| Compound | Space group | Case | Theory | Result |
|---|---|---|---|---|
| InTe | Fm$\bar{3}$m, No. 225 | neutral $\mathrm{V_{In}}$ defect, 32-site supercell | AM05 | electronic density of states near the Fermi level (within about 0.4 eV) 0.404 states/eV per atom |
| HfZr2N3 | P21/m | - | GGA-PBEsol | electronic density of states near the Fermi level (within about 0.4 eV) 0.313 states/eV per atom |
| Si$_{2}$CGe | R3m, No. 160 | - | GFN1-xTB (tight binding) | electronic density of states near the Fermi level (within about 0.4 eV) 0.102 states/eV per atom |
| milotaite (PdSbSe) | - | $\mathrm{P_{Se}}$ defect, 1/8 substitution | PW91 | electronic density of states near the Fermi level (within about 0.4 eV) 0.397 states/eV per atom |
| Zr$_{2}$TiC$_{3}$ | Immm, No. 71 | - | TPSS | electronic density of states near the Fermi level (within about 0.4 eV) 0.167 states/eV per atom |
| Hf2TaNbC4 | C2/m | neutral Hf vacancy (site 1 of 3), 32-atom cell | GGA-PBEsol | electronic density of states near the Fermi level (within about 0.4 eV) 0.238 states/eV per atom |
| Ga5AlAs3Sb3 | R3 | - | MS2 | electronic density of states near the Fermi level (within about 0.4 eV) 0.031 states/eV per atom |
| Si$_{3}$C | R$\bar{3}$m, No. 166 | neutral $\mathrm{V_{Si}}$ defect (next to 1 C), 32-site supercell | GGA-PBEsol | electronic density of states near the Fermi level (within about 0.4 eV) 0.212 states/eV per atom |
| WHf$_{2}$MoSe$_{8}$ | Pmm2, No. 25 | - | PBE+D3(BJ) | electronic density of states near the Fermi level (within about 0.4 eV) 0.533 states/eV per atom; mixing enthalpy with respect to Pmm2 WMo$_{3}$Se$_{8}$ and Pmm2 WHf$_{3}$Se$_{8}$ 54.23 meV atom⁻¹ |
| MnSn$_{2}$ | I4/mcm, No. 140 | $\mathrm{Mo_{Mn}}$ defect, doped with 25% molybdenum | GGA-PBE | electronic density of states near the Fermi level (within about 0.4 eV) 0.673 states/eV per atom; DOS spin polarization near E$_{F}$ -9.77 %; net spin magnetic moment per cell 6.937 Bohr magnetons; largest local magnetic moment (spin contribution) 2.744 Bohr magnetons |
| α-MnTe | P63/mmc | neutral Te vacancy, 36-atom cell | r²SCAN | electronic density of states near the Fermi level (within about 0.4 eV) 0.267 states/eV per atom; DOS spin polarization near E$_{F}$ -1.13 %; net spin magnetic moment per cell 0.220 Bohr magnetons; largest local magnetic moment (spin contribution) 4.317 Bohr magnetons |
| TaW2MoSe8 | P3m1 | - | LDA | electronic density of states near the Fermi level (within about 0.4 eV) 0.202 states/eV per atom |
| TiO | Pm$\bar{3}$m, No. 221 | - | r²SCAN | electronic density of states near the Fermi level (within about 0.4 eV) 0.672 states/eV per atom |
| NbWS$_{3}$Te | Pmm2, No. 25 | - | AM05 | electronic density of states near the Fermi level (within about 0.4 eV) 0.455 states/eV per atom |
| HfTi$_{6}$N$_{7}$ | I4/mmm, No. 139 | $\mathrm{S_{N}}$ defect (site 3 of 4), doped with 14.3% sulfur | LDA | electronic density of states near the Fermi level (within about 0.4 eV) 0.393 states/eV per atom |
| D03 TaW$_{3}$ | - | - | GGA-PBE | electronic density of states near the Fermi level (within about 0.4 eV) 0.400 states/eV per atom; isotropic shear modulus μ (Hill approximation) 121.0 GPa; Hill Young's modulus E$_{H}$ 317.2 GPa; mixing enthalpy (reference states: Ta and W, both in space group Im$\bar{3}$m) -90.29 meV atom⁻¹; Poisson's ratio from the Hill-averaged bulk and shear moduli 0.310; v$_{L}$ (polycrystal) 4.893 km/s |